First-principles data

formula; symmetry; theory; result
monoclinic La4B2N5; C2/m, no. 12; DFT-PBEsol; average nearest-neighbor distance for nitrogen atoms 1.705 Å
Ru2P3N; Pm; DFT-r2SCAN; "average nearest-neighbor distance for nitrogen atoms 1.760 Å; average nearest-neighbor distance for phosphorus atoms 1.988 Å"